With r2SCAN, we obtain for Bi4IrO9 (space group P1) an energy of formation of -1.10 eV per atom.